Computed values

c-indium oxide, Ga–vacancy complex (Ga_In–V_In), In sites: CN = 6 to O, d_avg = 2.19 Å, and CN = 6 to O, d_avg = 2.19 Å, M = 2 μB (q = +1), 1 μB (q = 0) / HSE06 + one-dimensional multiphonon theory (remark: the same atoms are lower as another defect; the carrier changes its orbital on the way; other routes probably dominate; such values missed their lab check badly, and real capture can be far faster) / direct non-radiative multiphonon capture cross-section for electrons at 300 K, defect initially in charge state +1 1.3e-15 cm² / direct non-radiative multiphonon capture cross-section for electrons at 150 K, defect initially in charge state +1 7.6e-16 cm² / direct non-radiative multiphonon capture cross-section for electrons at 450 K, defect initially in charge state +1 1.8e-15 cm² / direct multiphonon electron capture coefficient at 300 K for the defect in charge state +1 3.3e-08 cm³/s / apparent activation energy for thermally activated electron capture, from σn(T) near 300 K, capture at charge +1 0.02 eV
indium zinc oxide (amorphous, 1 In per 1 Zn), Zn atom (bonded to 4 O; 3.33 Å from the defect) at an O vacancy (charge 0; the missing O was bonded to 1 In and 3 Zn; nearest metals In at 1.5 Å, Zn at 1.9 Å, Zn at 2.2 Å, Zn at 2.9 Å and Zn at 3.3 Å) / r²SCAN (remark: not checked against measurements; a learned potential made the glass; with the core hole its sign may differ) / initial-state Zn 1s core-level binding energy shift relative to the Zn average in the defect-free film 0.06 eV / initial-state zinc 1s core-electron binding energy minus that of the same atom without the defect 0.06 eV
interstitial C near the polar-face SiO2/4H-SiC interfaces, model 3, 5.0 Å into amorphous SiO2 from interface 2 (C face, (000-1), of 4H-SiC), bonded to 1 O + 1 Si at charge +2 and to 1 O + 2 Si at charge -2 / HSE06 (remark: one site in one model; the defect moves or rebonds away from this site) / total spin magnetic moment (q = -2) 0.00 Bohr magnetons / shortest interatomic distance from the C atom to a bonded neighbour, O, charge state -2 1.480 Å / IAO-based partial atomic charge on C at total charge -2 -0.84 e
SiO2(101) surface (α-cristobalite) bearing 4.9 OH/nm² as single silanols, reaction O-WCl4* + BEt3 → O-WEtCl3* + BEt2Cl (ligand swap with a co-reactant; following O-H* + WCl5 → O-WCl4* + HCl; the grafted W is bonded to one O and one OH of the surface), A = 1.63 nm² per surface cell / r2SCAN+rVV10 (remark: the reference surface relaxed to a lower form) / Bader charge on the reacting W atom in the transition state 2.37 e / Bader charge on the reacting Cl atom in the transition state -0.64 e / Bader charge on the reacting B atom in the transition state 1.91 e / Bader charge on the reacting C atom in the transition state -0.40 e
the aqueous cleavage of the Ga-O bond of Ga(OH)2(H2O)-OSi(OH)3 (a cluster model of a silicate of Ga) by HF, 3 further explicit waters, etchant at 1 mol/L, a path on which the metal first binds the new group / B3LYP-D4/C-PCM (remark: this method missed its lab check; the metal has fewer neighbors than in many solids, so may react far more easily than its film; the metal may hold too few waters; ωB97M-V's barriers on metals are below measured ones; forms with a further bridge, which can be much lower, were left out) / free energy rise between the two structures that determine the ωB97M-V barrier (25 °C) 39.5 kJ/mol
amorphous In-Ga oxide (In:Ga = 1:1), O atom (bonded to 3 In; 3.18 Å from the defect) at an O vacancy holding two H (charge +2; as one H on metal and a hydroxyl; the missing O was bonded to 2 In and 2 Ga; nearest metals Ga at 2.0 Å, In at 2.3 Å, Ga at 2.3 Å, In at 3.0 Å and In at 3.3 Å) / r²SCAN (remark: such values missed their lab check; a learned potential made the glass; the sign means little, as η is near 1) / ¹⁷O quadrupolar coupling constant C_Q 3.11 MHz / asymmetry parameter η of the electric field gradient tensor 0.95
hydroxylated anatase TiO2 (001) facet with 4.7 singly coordinated OH groups per nm², C atom (bonded to 3 H and N; one of 4 alike) of intact adsorbed SiMe2(NMe2)2, areal coverage of 0.78 per square nanometer / r2SCAN+rVV10 (remark: the real surface's full reconstruction is left out; at best metastable, as a reacted form is lower) / length of the shortest carbon–hydrogen bond 1.09 Å / longest C–H bond 1.10 Å / C–N bond length 1.49 Å / z coordinate relative to the highest non-hydrogen atom of the slab without adsorbate 1.2 Å
the reaction Ni(acac)2(g) + CH3OH(g) → Ni(s) + 2 Hacac(g) + HCHO(g), Hacac: acetylacetone (enol), acac: acetylacetonate / ωB97M(2) with measured sublimation enthalpies (remark: the same calculation in ωB97M-V missed its lab check) / change in enthalpy on reaction, ΔH, at 298 K 1.07 eV
orthorhombic (Pca2_1) Hf0.5Zr0.5O2(001) ferroelectric capacitor with Ti-terminated TiN(111) electrodes at zero bias, 8 cation planes thick, ordered alloy, rock-salt TiN strained to fit the film, single domain, polarization counted from cubic fluorite, with Sn in place of all the outermost cations at its top interface, polarized toward the top interface / PBEsol on r2SCAN+rVV10 geometries (remark: not checked against measurements; an interface reacted) / electric field across the film thickness (negative when opposing the polarisation) 4.3 MV/cm
near-interface Ge dangling bond with two Si and one Ge back-bonds at SiO2 on strain-relaxed Si0.5Ge0.5(001), 0.9 Å into the Si0.5Ge0.5 from interface 1, total charge 0, reaction: Ge-H + H2O → Ge-OH + H2 / HISS + transition-state theory with a kT/h prefactor (remark: one path at one site in one model; not checked against measurements) / log10 of the ZPE-corrected forward rate constant in s⁻¹ at 125 °C -15.2 / log10 of the ZPE-corrected forward rate constant in s⁻¹ at 400 °C -3.5 / log10 of the ZPE-corrected reverse rate constant in s⁻¹ at 125 °C 1.2 / log10 of the ZPE-corrected reverse rate constant in s⁻¹ at 400 °C 6.2
rutile SnO2 [P42/mnm], S migration by the interstitial mechanism, path: the lowest for long-range travel along one line, charge +2 / GGA-PBEsol (remark: a rival form or path lies close; not checked against measurements) / migration volume (positive if pressure raises the barrier) -3.3 Å³ / biaxial strain sensitivity of the activation energy for migration, (001) plane, tension positive -19 meV/% / smallest signed change in migration barrier per unit tensile strain over all orientations, uniaxial stress along [100] -50 meV/% / largest (most positive) strain coefficient of the migration energy among orientations, under uniaxial tension along [100] 43 meV/%
Ge vacancy near the GeO2/Ge(001) interface, 0.9 Å into the Ge from interface 1, at a site bonded to 2 Ge + 2 O, Fermi level at the VBM of Ge, against Ge / HISS (remark: one site in one model; includes a wider rearrangement of the stack; not converged with the cell's size; not checked against measurements) / E^f (q = -2) 3.66 eV / E^f (q = -3) 4.85 eV